Relaxed structures from a DFT study of these cases:
- the reaction Y* + F* + HCl(g) → YCl* + HF(g) at the added Y atom (originally bonded to 6 F) on YF3(010) with one added YF3 unit
- the reaction YCl* + 2 F* → YF2Cl(g) at the added Y atom (originally bonded to 6 F) on YF3(010) with one added YF3 unit
- the reaction Y* + 3 F* → YF3(g) at the added Y atom (originally bonded to 6 F) on YF3(010) with one added YF3 unit
- the reaction Y* + 3 F* + HCl(g) → YF2Cl(g) + HF(g) at the added Y atom (originally bonded to 6 F) on YF3(010) with one added YF3 unit
- the etch reaction YF3(s) + HCl(g) → YF2Cl(g) + HF(g) of bulk YF3 (Pnma)
- the reaction Y* + F* + SiCl4(g) → YCl* + SiFCl3(g) at the added Y atom (originally bonded to 6 F) on YF3(010) with one added YF3 unit
- the reaction Y* + 3 F* + SiCl4(g) → YF2Cl(g) + SiFCl3(g) at the added Y atom (originally bonded to 6 F) on YF3(010) with one added YF3 unit
- the added Y atom (originally bonded to 6 F) carrying 1 Cl (the surface has 1 F fewer) on YF3(010) with one added YF3 unit

They can include metastable forms and reference structures, such as a clean host or a free molecule. Learned potentials proposed many of the starting structures, and made any amorphous part.

A slab (111 F and 37 Y atoms), relaxed in r2SCAN+rVV10 with the first 36 atoms held:
148
Lattice="13.0249 0 0 4.3416 12.7437 0 0 0 32.5" pbc="T T F"
F 1.567 1.014 6
F 5.909 1.014 6
F 10.25 1.014 6
F 4.946 4.2 6
F 9.287 4.2 6
F 13.629 4.2 6
F 5.909 7.386 6
F 10.25 7.386 6
F 14.592 7.386 6
F 4.946 10.572 6
F 9.287 10.572 6
F 13.629 10.572 6
F 3.89 0.137 7.216
F 8.231 0.137 7.216
F 12.573 0.137 7.216
F 2.623 3.323 7.216
F 6.965 3.323 7.216
F 11.306 3.323 7.216
F 3.889 6.509 7.216
F 8.231 6.509 7.216
F 12.573 6.509 7.216
F 6.965 9.695 7.216
F 11.306 9.695 7.216
F 15.648 9.695 7.216
Y 4.694 2.387 7.258
Y 9.035 2.386 7.258
Y 13.377 2.387 7.258
Y 6.161 5.572 7.258
Y 10.502 5.572 7.258
Y 14.844 5.572 7.258
Y 4.694 8.758 7.258
Y 9.035 8.758 7.258
Y 13.377 8.758 7.258
Y 6.161 11.944 7.258
Y 10.502 11.944 7.258
Y 14.844 11.944 7.258
F 1.614 1.055 8.562
F 5.964 1.062 8.579
F 10.299 1.059 8.572
F 4.9 4.248 8.577
F 9.239 4.237 8.583
F 13.577 4.243 8.572
F 5.966 7.424 8.575
F 10.301 7.429 8.571
F 14.642 7.423 8.57
F 4.893 10.615 8.567
F 9.238 10.615 8.571
F 13.574 10.617 8.569
F 8.161 2.146 9.418
F 12.503 2.138 9.39
F 3.809 2.16 9.371
F 2.7 5.324 9.393
F 7.039 5.32 9.408
F 11.377 5.332 9.386
F 3.819 8.502 9.378
F 8.172 8.512 9.397
F 12.505 8.514 9.384
F 7.04 11.697 9.379
F 11.374 11.706 9.401
F 15.719 11.699 9.382
Y 2.446 0.831 10.648
Y 6.813 0.838 10.707
Y 11.139 0.827 10.688
F 6.125 3.047 10.714
F 10.481 3.044 10.705
F 1.794 3.054 10.689
Y 4.072 4.039 10.693
Y 8.395 4.01 10.73
Y 12.725 4.017 10.681
F 4.726 6.227 10.69
F 9.049 6.237 10.712
F 13.403 6.227 10.686
Y 2.457 7.199 10.678
Y 6.814 7.198 10.698
Y 11.145 7.212 10.679
F 6.137 9.411 10.667
F 10.491 9.432 10.685
F 14.824 9.412 10.67
Y 4.052 10.376 10.668
Y 8.403 10.394 10.687
Y 12.74 10.391 10.682
F 4.722 12.596 10.682
F 9.07 12.607 10.687
F 13.401 12.606 10.677
F 3.846 2.12 11.888
F 8.129 2.145 12.041
F 12.52 2.124 11.972
F 2.712 5.327 11.988
F 7.002 5.306 12.005
F 11.346 5.336 11.958
F 3.822 8.49 11.962
F 8.159 8.539 11.984
F 12.529 8.507 11.965
F 7.038 11.702 11.962
F 11.402 11.711 11.999
F 15.723 11.677 11.955
F 10.297 1.031 12.785
F 1.695 1.086 12.785
F 9.2 4.243 12.844
F 13.529 4.266 12.785
F 5.959 7.43 12.803
F 14.672 7.423 12.799
F 10.324 7.478 12.782
F 4.903 10.583 12.766
F 9.273 10.632 12.806
F 13.586 10.611 12.787
F 5.953 1.019 12.866
F 4.869 4.196 12.962
F 12.667 0.094 14.047
Y 4.468 2.237 14.013
F 2.527 3.327 14.032
Y 13.354 2.378 14.095
F 11.311 3.342 14.136
Y 10.509 5.608 14.09
Y 14.823 5.569 14.109
F 12.593 6.52 14.139
F 8.253 6.58 14.09
Y 4.68 8.753 14.098
Y 9.04 8.783 14.117
Y 13.395 8.757 14.106
F 11.342 9.718 14.138
F 15.644 9.669 14.118
Y 6.142 11.926 14.084
Y 10.575 11.914 14.139
Y 14.895 11.917 14.092
F 3.911 0.042 14.168
F 8.279 0.105 14.219
Y 9.116 2.371 14.245
Y 6.231 5.616 14.199
F 6.989 9.754 14.151
F 6.873 3.287 14.333
F 3.934 6.392 14.266
F 1.627 1.037 15.322
F 10.541 0.973 15.293
F 10.275 7.425 15.349
F 5.934 7.516 15.344
F 4.905 10.575 15.335
F 13.624 4.189 15.361
F 9.348 4.315 15.378
F 14.614 7.388 15.361
F 9.357 10.579 15.397
F 13.663 10.558 15.362
F 5.817 1.086 15.51
F 4.603 3.497 15.756
F 8.324 2.03 16.26
F 6.693 5.061 16.259
Y 6.505 2.971 16.777
F 6.092 2.662 18.691

A slab (1 Cl, 110 F and 37 Y atoms), relaxed in r2SCAN+rVV10 with the first 36 atoms held:
148
Lattice="13.0249 0 0 4.3416 12.7437 0 0 0 32.5" pbc="T T F"
F 1.567 1.014 6
F 5.909 1.014 6
F 10.25 1.014 6
F 4.946 4.2 6
F 9.287 4.2 6
F 13.629 4.2 6
F 5.909 7.386 6
F 10.25 7.386 6
F 14.592 7.386 6
F 4.946 10.572 6
F 9.287 10.572 6
F 13.629 10.572 6
F 3.89 0.137 7.216
F 8.231 0.137 7.216
F 12.573 0.137 7.216
F 2.623 3.323 7.216
F 6.965 3.323 7.216
F 11.306 3.323 7.216
F 3.889 6.509 7.216
F 8.231 6.509 7.216
F 12.573 6.509 7.216
F 6.965 9.695 7.216
F 11.306 9.695 7.216
F 15.648 9.695 7.216
Y 4.694 2.387 7.258
Y 9.035 2.386 7.258
Y 13.377 2.387 7.258
Y 6.161 5.572 7.258
Y 10.502 5.572 7.258
Y 14.844 5.572 7.258
Y 4.694 8.758 7.258
Y 9.035 8.758 7.258
Y 13.377 8.758 7.258
Y 6.161 11.944 7.258
Y 10.502 11.944 7.258
Y 14.844 11.944 7.258
F 1.614 1.055 8.561
F 5.964 1.062 8.579
F 10.3 1.059 8.572
F 4.899 4.248 8.575
F 9.239 4.237 8.583
F 13.577 4.243 8.572
F 5.966 7.424 8.576
F 10.301 7.43 8.571
F 14.641 7.424 8.57
F 4.893 10.615 8.567
F 9.238 10.615 8.571
F 13.574 10.618 8.569
F 8.163 2.145 9.417
F 12.503 2.137 9.389
F 3.808 2.159 9.369
F 2.7 5.324 9.393
F 7.039 5.32 9.409
F 11.376 5.332 9.386
F 3.818 8.502 9.378
F 8.172 8.513 9.398
F 12.505 8.515 9.385
F 7.04 11.696 9.379
F 11.374 11.707 9.402
F 15.719 11.698 9.382
Y 2.445 0.829 10.646
Y 6.813 0.84 10.707
Y 11.141 0.826 10.687
F 6.127 3.047 10.71
F 10.483 3.044 10.706
F 1.793 3.053 10.688
Y 4.074 4.04 10.691
Y 8.396 4.011 10.731
Y 12.725 4.017 10.681
F 4.726 6.228 10.69
F 9.049 6.238 10.712
F 13.403 6.228 10.686
Y 2.457 7.198 10.678
Y 6.814 7.196 10.701
Y 11.145 7.213 10.68
F 6.137 9.41 10.668
F 10.491 9.433 10.686
F 14.824 9.413 10.671
Y 4.052 10.374 10.668
Y 8.403 10.394 10.687
Y 12.739 10.393 10.682
F 4.722 12.595 10.682
F 9.069 12.608 10.688
F 13.402 12.606 10.677
F 3.844 2.119 11.884
F 8.132 2.145 12.04
F 12.524 2.12 11.97
F 2.712 5.326 11.988
F 7.004 5.306 12.008
F 11.348 5.339 11.959
F 3.823 8.488 11.962
F 8.157 8.54 11.986
F 12.528 8.51 11.966
F 7.037 11.702 11.963
F 11.401 11.716 12.002
F 15.726 11.676 11.957
F 10.299 1.027 12.784
F 1.703 1.088 12.787
F 9.206 4.244 12.844
F 13.531 4.265 12.783
F 5.958 7.425 12.808
F 14.669 7.426 12.797
F 10.322 7.48 12.782
F 4.904 10.58 12.767
F 9.272 10.633 12.807
F 13.585 10.616 12.786
F 5.948 1.028 12.869
F 4.879 4.183 12.946
F 12.673 0.096 14.049
Y 4.445 2.237 14.006
F 2.523 3.335 14.038
Y 13.354 2.378 14.095
F 11.315 3.337 14.124
Y 10.508 5.611 14.091
Y 14.817 5.575 14.109
F 12.593 6.523 14.137
F 8.25 6.578 14.096
Y 4.678 8.75 14.099
Y 9.04 8.783 14.119
Y 13.392 8.761 14.106
F 11.341 9.725 14.136
F 15.644 9.67 14.115
Y 6.143 11.922 14.086
Y 10.572 11.919 14.138
Y 14.898 11.916 14.094
F 3.918 0.035 14.172
F 8.273 0.112 14.224
Y 9.129 2.373 14.242
Y 6.222 5.609 14.205
F 6.988 9.749 14.156
F 6.919 3.304 14.337
F 3.927 6.39 14.256
F 1.642 1.041 15.316
F 10.544 0.972 15.293
F 10.279 7.429 15.347
F 5.92 7.506 15.349
F 4.902 10.574 15.334
F 13.617 4.191 15.358
F 9.374 4.307 15.385
F 14.613 7.393 15.36
F 9.359 10.582 15.396
F 13.664 10.56 15.36
F 5.803 1.135 15.506
F 4.668 3.6 15.673
F 8.325 2.034 16.264
F 6.756 5.076 16.264
Y 6.524 2.999 16.74
Cl 5.859 2.56 19.072

A slab (1 Cl, 110 F and 37 Y atoms), relaxed in r2SCAN+rVV10 with the first 36 atoms held:
148
Lattice="13.0249 0 0 4.3416 12.7437 0 0 0 32.5" pbc="T T F"
F 1.567 1.014 6
F 5.909 1.014 6
F 10.25 1.014 6
F 4.946 4.2 6
F 9.287 4.2 6
F 13.629 4.2 6
F 5.909 7.386 6
F 10.25 7.386 6
F 14.592 7.386 6
F 4.946 10.572 6
F 9.287 10.572 6
F 13.629 10.572 6
F 3.89 0.137 7.216
F 8.231 0.137 7.216
F 12.573 0.137 7.216
F 2.623 3.323 7.216
F 6.965 3.323 7.216
F 11.306 3.323 7.216
F 3.889 6.509 7.216
F 8.231 6.509 7.216
F 12.573 6.509 7.216
F 6.965 9.695 7.216
F 11.306 9.695 7.216
F 15.648 9.695 7.216
Y 4.694 2.387 7.258
Y 9.035 2.386 7.258
Y 13.377 2.387 7.258
Y 6.161 5.572 7.258
Y 10.502 5.572 7.258
Y 14.844 5.572 7.258
Y 4.694 8.758 7.258
Y 9.035 8.758 7.258
Y 13.377 8.758 7.258
Y 6.161 11.944 7.258
Y 10.502 11.944 7.258
Y 14.844 11.944 7.258
F 1.617 1.059 8.565
F 5.96 1.061 8.582
F 10.298 1.06 8.573
F 4.897 4.245 8.576
F 9.239 4.236 8.583
F 13.579 4.241 8.573
F 5.963 7.422 8.574
F 10.301 7.428 8.571
F 14.641 7.423 8.569
F 4.894 10.618 8.565
F 9.237 10.616 8.57
F 13.571 10.619 8.567
F 8.156 2.144 9.418
F 12.502 2.139 9.391
F 3.814 2.155 9.384
F 2.697 5.322 9.393
F 7.037 5.315 9.405
F 11.379 5.33 9.385
F 3.816 8.505 9.375
F 8.168 8.509 9.389
F 12.506 8.512 9.381
F 7.045 11.704 9.378
F 11.37 11.712 9.403
F 15.714 11.701 9.38
Y 2.453 0.834 10.661
Y 6.808 0.846 10.717
Y 11.134 0.829 10.69
F 6.122 3.041 10.716
F 10.478 3.044 10.701
F 1.801 3.053 10.693
Y 4.068 4.034 10.694
Y 8.396 4.009 10.733
Y 12.727 4.014 10.682
F 4.718 6.228 10.686
F 9.053 6.23 10.707
F 13.404 6.225 10.688
Y 2.458 7.198 10.676
Y 6.809 7.19 10.693
Y 11.146 7.209 10.677
F 6.133 9.411 10.662
F 10.489 9.43 10.675
F 14.818 9.413 10.666
Y 4.048 10.383 10.662
Y 8.394 10.389 10.677
Y 12.736 10.391 10.674
F 4.717 12.603 10.679
F 9.073 12.614 10.714
F 13.394 12.607 10.68
F 3.856 2.123 11.932
F 8.13 2.143 12.037
F 12.506 2.129 11.974
F 2.709 5.324 11.99
F 7.002 5.308 12.002
F 11.354 5.329 11.96
F 3.815 8.502 11.953
F 8.152 8.525 11.964
F 12.527 8.509 11.959
F 7.026 11.698 11.95
F 11.386 11.713 11.991
F 15.71 11.677 11.952
F 10.287 1.025 12.792
F 1.674 1.101 12.78
F 13.551 4.248 12.789
F 5.946 7.434 12.793
F 14.667 7.426 12.795
F 10.323 7.474 12.775
F 4.89 10.608 12.755
F 9.262 10.599 12.787
F 13.565 10.619 12.787
F 4.889 4.201 12.917
F 9.206 4.23 12.85
F 5.995 1.045 12.97
F 12.659 0.104 14.045
F 8.239 6.572 14.047
F 3.909 0.08 14.079
Y 4.509 2.313 14.059
Y 13.346 2.375 14.103
F 2.569 3.346 14.103
F 11.31 3.331 14.14
Y 10.5 5.605 14.086
Y 14.816 5.578 14.111
F 12.587 6.517 14.133
Y 8.998 8.746 14.103
Y 4.671 8.781 14.08
Y 13.39 8.754 14.101
F 11.331 9.69 14.134
F 15.63 9.674 14.111
F 6.962 9.752 14.119
Y 10.573 11.843 14.112
Y 6.15 11.943 14.076
Y 14.888 11.914 14.094
F 8.258 0.105 14.241
Y 6.183 5.633 14.196
F 3.91 6.422 14.235
Y 9.12 2.362 14.261
F 6.939 3.284 14.361
F 1.622 1.04 15.325
F 10.532 0.958 15.307
F 10.249 7.412 15.343
F 5.895 7.547 15.333
F 4.899 10.598 15.323
F 13.616 4.191 15.361
F 9.376 4.314 15.4
F 14.599 7.39 15.364
F 9.311 10.539 15.361
F 13.648 10.552 15.356
F 4.864 3.886 15.602
Cl 5.579 0.918 16.201
F 6.958 5.329 16.207
F 8.375 2.114 16.317
Y 6.732 3.33 16.869
F 6.403 3.367 18.819

A slab (1 Cl, 110 F and 37 Y atoms), relaxed in r2SCAN+rVV10 with the first 36 atoms held:
148
Lattice="13.0249 0 0 4.3416 12.7437 0 0 0 32.5" pbc="T T F"
F 1.567 1.014 6
F 5.909 1.014 6
F 10.25 1.014 6
F 4.946 4.2 6
F 9.287 4.2 6
F 13.629 4.2 6
F 5.909 7.386 6
F 10.25 7.386 6
F 14.592 7.386 6
F 4.946 10.572 6
F 9.287 10.572 6
F 13.629 10.572 6
F 3.89 0.137 7.216
F 8.231 0.137 7.216
F 12.573 0.137 7.216
F 2.623 3.323 7.216
F 6.965 3.323 7.216
F 11.306 3.323 7.216
F 3.889 6.509 7.216
F 8.231 6.509 7.216
F 12.573 6.509 7.216
F 6.965 9.695 7.216
F 11.306 9.695 7.216
F 15.648 9.695 7.216
Y 4.694 2.387 7.258
Y 9.035 2.386 7.258
Y 13.377 2.387 7.258
Y 6.161 5.572 7.258
Y 10.502 5.572 7.258
Y 14.844 5.572 7.258
Y 4.694 8.758 7.258
Y 9.035 8.758 7.258
Y 13.377 8.758 7.258
Y 6.161 11.944 7.258
Y 10.502 11.944 7.258
Y 14.844 11.944 7.258
F 1.616 1.058 8.563
F 5.965 1.063 8.579
F 10.297 1.061 8.573
F 4.899 4.247 8.578
F 9.239 4.236 8.583
F 13.578 4.243 8.571
F 5.966 7.423 8.574
F 10.299 7.428 8.572
F 14.642 7.423 8.569
F 4.891 10.616 8.565
F 9.237 10.614 8.571
F 13.574 10.617 8.568
F 8.16 2.147 9.425
F 12.501 2.14 9.389
F 3.811 2.16 9.375
F 2.699 5.322 9.395
F 7.039 5.316 9.409
F 11.378 5.332 9.386
F 3.819 8.503 9.375
F 8.17 8.511 9.394
F 12.505 8.511 9.381
F 7.039 11.698 9.378
F 11.375 11.706 9.397
F 15.715 11.702 9.381
Y 2.451 0.833 10.651
Y 6.812 0.838 10.709
Y 11.137 0.833 10.691
F 6.121 3.049 10.72
F 10.478 3.046 10.707
F 1.798 3.058 10.689
Y 4.072 4.037 10.698
Y 8.397 4.009 10.735
Y 12.729 4.017 10.681
F 4.726 6.226 10.684
F 9.047 6.232 10.713
F 13.406 6.227 10.688
Y 2.459 7.198 10.675
Y 6.813 7.194 10.692
Y 11.145 7.21 10.68
F 6.134 9.409 10.666
F 10.49 9.426 10.68
F 14.825 9.413 10.667
Y 4.048 10.382 10.662
Y 8.398 10.391 10.685
Y 12.74 10.389 10.677
F 4.72 12.601 10.679
F 9.07 12.608 10.687
F 13.396 12.611 10.681
F 3.848 2.127 11.902
F 12.52 2.13 11.97
F 2.725 5.332 11.994
F 6.997 5.298 12.013
F 11.348 5.33 11.958
F 3.823 8.496 11.955
F 8.153 8.528 11.979
F 12.533 8.503 11.96
F 7.035 11.704 11.956
F 11.398 11.701 11.986
F 15.715 11.683 11.952
F 8.11 2.158 12.062
F 10.289 1.046 12.787
F 1.689 1.093 12.781
F 13.543 4.268 12.784
F 5.945 7.414 12.789
F 14.684 7.423 12.8
F 10.321 7.471 12.78
F 4.894 10.598 12.756
F 9.271 10.615 12.795
F 13.58 10.611 12.781
F 5.962 1.012 12.868
F 9.192 4.241 12.855
F 4.87 4.204 13
F 12.657 0.104 14.043
Y 4.493 2.229 14.032
F 2.55 3.336 14.048
Y 13.36 2.383 14.097
F 11.317 3.336 14.133
Y 10.523 5.601 14.092
Y 14.835 5.57 14.114
F 12.601 6.523 14.137
F 8.252 6.565 14.081
Y 4.678 8.773 14.079
Y 9.028 8.77 14.114
Y 13.401 8.756 14.103
F 11.341 9.694 14.132
F 15.64 9.678 14.112
F 6.985 9.771 14.118
Y 6.14 11.936 14.079
Y 10.585 11.881 14.121
Y 14.885 11.927 14.087
F 3.904 0.045 14.151
F 8.285 0.098 14.206
Y 6.24 5.633 14.201
Y 9.104 2.375 14.272
F 3.955 6.383 14.297
F 6.787 3.315 14.448
F 1.618 1.037 15.322
F 10.528 0.978 15.299
F 10.267 7.414 15.344
F 5.976 7.57 15.294
F 4.903 10.582 15.326
F 13.626 4.197 15.358
F 9.369 4.306 15.374
F 14.625 7.392 15.358
F 9.351 10.56 15.382
F 13.655 10.56 15.354
F 5.857 0.955 15.492
F 4.525 3.217 15.936
F 8.306 2.007 16.275
Y 6.416 2.673 16.938
Cl 6.697 5.265 16.874
F 6.052 1.989 18.756

A slab (1 Cl, 110 F and 37 Y atoms), relaxed in r2SCAN+rVV10 with the first 36 atoms held:
148
Lattice="13.0249 0 0 4.3416 12.7437 0 0 0 32.5" pbc="T T F"
F 1.567 1.014 6
F 5.909 1.014 6
F 10.25 1.014 6
F 4.946 4.2 6
F 9.287 4.2 6
F 13.629 4.2 6
F 5.909 7.386 6
F 10.25 7.386 6
F 14.592 7.386 6
F 4.946 10.572 6
F 9.287 10.572 6
F 13.629 10.572 6
F 3.89 0.137 7.216
F 8.231 0.137 7.216
F 12.573 0.137 7.216
F 2.623 3.323 7.216
F 6.965 3.323 7.216
F 11.306 3.323 7.216
F 3.889 6.509 7.216
F 8.231 6.509 7.216
F 12.573 6.509 7.216
F 6.965 9.695 7.216
F 11.306 9.695 7.216
F 15.648 9.695 7.216
Y 4.694 2.387 7.258
Y 9.035 2.386 7.258
Y 13.377 2.387 7.258
Y 6.161 5.572 7.258
Y 10.502 5.572 7.258
Y 14.844 5.572 7.258
Y 4.694 8.758 7.258
Y 9.035 8.758 7.258
Y 13.377 8.758 7.258
Y 6.161 11.944 7.258
Y 10.502 11.944 7.258
Y 14.844 11.944 7.258
F 1.613 1.059 8.563
F 5.966 1.066 8.579
F 10.296 1.061 8.574
F 4.903 4.247 8.581
F 9.244 4.234 8.591
F 13.578 4.243 8.572
F 5.968 7.421 8.573
F 10.299 7.426 8.572
F 14.64 7.419 8.571
F 4.892 10.615 8.564
F 9.236 10.616 8.57
F 13.573 10.617 8.567
F 12.494 2.144 9.391
F 3.811 2.163 9.375
F 8.161 2.155 9.43
F 2.702 5.321 9.397
F 7.048 5.314 9.41
F 11.379 5.331 9.386
F 3.822 8.496 9.374
F 8.174 8.511 9.392
F 12.504 8.511 9.379
F 7.037 11.701 9.376
F 11.375 11.707 9.394
F 15.718 11.699 9.376
Y 2.446 0.836 10.652
Y 6.812 0.837 10.707
Y 11.142 0.824 10.686
F 10.471 3.047 10.73
F 1.791 3.057 10.688
F 6.131 3.051 10.733
Y 4.077 4.035 10.703
Y 12.727 4.017 10.682
F 4.731 6.222 10.693
F 9.052 6.229 10.722
F 13.398 6.224 10.696
Y 2.457 7.196 10.678
Y 6.816 7.198 10.688
Y 11.147 7.211 10.675
F 6.139 9.411 10.66
F 10.49 9.427 10.678
F 14.825 9.406 10.657
Y 4.052 10.373 10.66
Y 8.4 10.398 10.684
Y 12.739 10.389 10.678
F 4.715 12.602 10.678
F 9.067 12.611 10.682
F 13.401 12.608 10.677
Y 8.403 4.012 10.752
F 3.841 2.127 11.899
F 15.72 11.667 11.942
F 12.514 2.131 11.974
F 2.72 5.324 11.993
F 7.005 5.306 12.001
F 11.316 5.318 11.956
F 3.823 8.491 11.953
F 8.162 8.537 11.976
F 12.531 8.499 11.956
F 7.026 11.706 11.95
F 11.397 11.703 11.98
F 8.14 2.147 12.054
F 10.313 1.02 12.783
F 1.684 1.102 12.783
F 13.525 4.27 12.786
F 5.963 7.441 12.783
F 14.677 7.42 12.798
F 10.327 7.478 12.774
F 4.894 10.588 12.755
F 9.268 10.635 12.795
F 13.598 10.589 12.773
F 5.957 1.021 12.857
F 4.867 4.191 13.013
F 9.15 4.244 12.985
F 12.663 0.097 14.027
Y 4.458 2.209 14.047
F 3.889 0.027 14.142
F 8.316 0.049 14.135
Y 13.334 2.387 14.102
F 2.526 3.34 14.056
F 11.263 3.346 14.144
Y 10.538 5.64 14.093
Y 14.833 5.567 14.112
F 12.597 6.521 14.109
F 8.274 6.585 14.099
Y 4.688 8.763 14.089
Y 9.035 8.796 14.109
Y 13.389 8.751 14.103
F 11.344 9.724 14.116
F 15.645 9.652 14.115
F 6.985 9.776 14.13
Y 6.13 11.937 14.076
Y 10.579 11.91 14.133
Y 14.911 11.886 14.084
Y 9.095 2.278 14.246
Y 6.234 5.642 14.182
F 3.944 6.418 14.267
F 6.872 3.297 14.372
F 10.551 0.942 15.289
F 1.608 1.045 15.316
F 13.595 4.206 15.349
F 10.319 7.473 15.321
F 5.98 7.557 15.313
F 4.89 10.586 15.324
F 14.597 7.377 15.363
F 13.669 10.544 15.356
F 9.357 10.574 15.389
F 5.82 1.003 15.463
F 4.543 3.238 15.911
Cl 9.357 4.381 16.128
F 8.203 1.748 16.163
F 6.368 5.075 16.252
Y 6.566 2.97 16.779
F 6.285 2.667 18.715

A slab (108 F and 36 Y atoms), relaxed in r2SCAN+rVV10 with the first 36 atoms held:
144
Lattice="13.0249 0 0 4.3416 12.7437 0 0 0 32.5" pbc="T T F"
F 1.567 1.014 6
F 5.909 1.014 6
F 10.25 1.014 6
F 4.946 4.2 6
F 9.287 4.2 6
F 13.629 4.2 6
F 5.909 7.386 6
F 10.25 7.386 6
F 14.592 7.386 6
F 4.946 10.572 6
F 9.287 10.572 6
F 13.629 10.572 6
F 3.89 0.137 7.216
F 8.231 0.137 7.216
F 12.573 0.137 7.216
F 2.623 3.323 7.216
F 6.965 3.323 7.216
F 11.306 3.323 7.216
F 3.889 6.509 7.216
F 8.231 6.509 7.216
F 12.573 6.509 7.216
F 6.965 9.695 7.216
F 11.306 9.695 7.216
F 15.648 9.695 7.216
Y 4.694 2.387 7.258
Y 9.035 2.386 7.258
Y 13.377 2.387 7.258
Y 6.161 5.572 7.258
Y 10.502 5.572 7.258
Y 14.844 5.572 7.258
Y 4.694 8.758 7.258
Y 9.035 8.758 7.258
Y 13.377 8.758 7.258
Y 6.161 11.944 7.258
Y 10.502 11.944 7.258
Y 14.844 11.944 7.258
F 1.62 1.057 8.571
F 5.961 1.058 8.571
F 10.303 1.057 8.571
F 4.893 4.243 8.572
F 9.234 4.244 8.572
F 13.576 4.243 8.571
F 5.961 7.429 8.572
F 10.303 7.429 8.572
F 14.645 7.429 8.572
F 4.893 10.615 8.572
F 9.235 10.615 8.572
F 13.576 10.615 8.572
F 3.821 2.141 9.391
F 8.162 2.142 9.391
F 12.504 2.142 9.391
F 2.692 5.328 9.391
F 7.034 5.327 9.391
F 11.375 5.327 9.391
F 3.821 8.513 9.391
F 8.162 8.513 9.391
F 12.503 8.513 9.391
F 7.034 11.699 9.391
F 11.376 11.699 9.391
F 15.717 11.699 9.391
Y 2.461 0.832 10.685
Y 6.803 0.832 10.685
Y 11.144 0.833 10.685
F 1.795 3.046 10.685
F 6.136 3.046 10.685
F 10.477 3.046 10.685
Y 4.051 4.018 10.685
Y 8.392 4.019 10.685
Y 12.734 4.018 10.685
F 4.718 6.232 10.685
F 9.06 6.232 10.685
F 13.402 6.232 10.685
Y 2.461 7.204 10.685
Y 6.803 7.204 10.685
Y 11.145 7.204 10.685
F 6.136 9.419 10.685
F 10.478 9.418 10.685
F 14.819 9.418 10.685
Y 4.051 10.391 10.685
Y 8.392 10.39 10.685
Y 12.734 10.39 10.685
F 4.719 12.604 10.685
F 9.06 12.604 10.685
F 13.402 12.604 10.685
F 3.821 2.141 11.979
F 8.162 2.142 11.979
F 12.503 2.141 11.979
F 2.692 5.327 11.979
F 7.033 5.327 11.98
F 11.376 5.328 11.979
F 3.821 8.514 11.98
F 8.162 8.513 11.979
F 12.504 8.513 11.98
F 7.034 11.699 11.979
F 11.375 11.699 11.98
F 15.717 11.7 11.98
F 1.619 1.057 12.799
F 5.961 1.057 12.799
F 10.302 1.058 12.799
F 4.893 4.243 12.799
F 9.235 4.243 12.799
F 13.576 4.243 12.799
F 5.961 7.43 12.799
F 10.303 7.429 12.799
F 14.645 7.429 12.799
F 4.893 10.616 12.799
F 9.235 10.614 12.799
F 13.577 10.615 12.799
Y 4.694 2.386 14.113
Y 9.034 2.387 14.113
Y 13.376 2.386 14.113
Y 6.159 5.573 14.113
Y 10.503 5.572 14.113
Y 14.845 5.571 14.113
Y 4.693 8.759 14.113
Y 9.034 8.757 14.113
Y 13.378 8.758 14.113
Y 6.162 11.944 14.113
Y 10.503 11.943 14.113
Y 14.844 11.945 14.113
F 3.89 0.137 14.154
F 8.231 0.136 14.154
F 12.572 0.138 14.155
F 2.624 3.323 14.154
F 6.964 3.322 14.154
F 11.307 3.324 14.154
F 3.89 6.508 14.154
F 8.23 6.509 14.154
F 12.573 6.508 14.154
F 6.964 9.695 14.154
F 11.308 9.695 14.155
F 15.648 9.694 14.154
F 1.567 1.014 15.371
F 5.909 1.013 15.371
F 10.249 1.015 15.371
F 4.946 4.2 15.371
F 9.287 4.2 15.371
F 13.629 4.2 15.37
F 5.908 7.387 15.371
F 10.25 7.385 15.37
F 14.592 7.386 15.37
F 4.945 10.573 15.37
F 9.287 10.571 15.37
F 13.63 10.572 15.372
